With r2SCAN, we obtain for TiCu4Se4 in P-43m, cubic a volume of 20 Å³ per atom. With r2SCAN+rVV10, we obtain for Zr2MgBaSe6 in P-31m, trigonal a formation energy of -1.7 eV per atom. With r2SCAN, we obtain for Ti2LaLiO6 in Pmmm, orthorhombic (element: Li) a mean binding energy of Li in the voids of 0.98 eV per atom, a mean voltage on filling with Li of 0.98 V, a swelling on filling with Li of 3.9 %, an energy above rivals once filled with Li of 62 meV per atom and a largest strain on filling it with Li of 2.8 %. Calculations on germanium-II with r2SCAN yield a magnetic moment of 0.0 μB per atom.